La5CoGe2 (Pbam) by r2SCAN meta-GGA => La–Co nearest-neighbor distance 2.53 Å, La–Ge nearest-neighbor distance 3.18 Å